DFT results

a-InGaZnO4 at a low density of 5.24 g/cm³, O atom (bonded to 1 In, 1 Ga and 2 Zn; to 1 In, 1 Ga and 1 Zn without the defect; 3.05 Å from the defect) at an O vacancy (charge 0; the missing O was bonded to 1 In and 2 Zn; nearest metals Zn at 1.6 Å, In at 1.8 Å, Zn at 2.1 Å, Zn at 3.8 Å and In at 4.0 Å); HSE06 on r²SCAN geometries (remark: such values missed their lab check; a learned potential made the glass); ¹⁷O C_Q: -4.08 MHz